Computed values

Compound & Symmetry & Method & Formation energy [eV per atom] \\
\hline
SrPbZn2O2S2 & P3m1 & r2SCAN & -1.56 \\
Ac$_4$AlTe$_3$ & Pm$\bar{3}$m, #221 & r2SCAN+rVV10 & -1.42 \\
Ni4PtZn5 & P4/mmm & r2SCAN & -0.32 \\
TlEuCl$_3$ & Cmcm, #63 & r2SCAN+rVV10 & -2.15 \\
Ag8Au4Ge & Pm & r2SCAN & 0.01 \\
Sr$_2$AgSn$_3$ & Cm, #8 & r2SCAN & -0.53 \\
Li2BaGeTeS3 & Cm & r2SCAN+rVV10 & -1.33 \\
C3H8N10O & P-1 & r2SCAN+rVV10 & -0.05 \\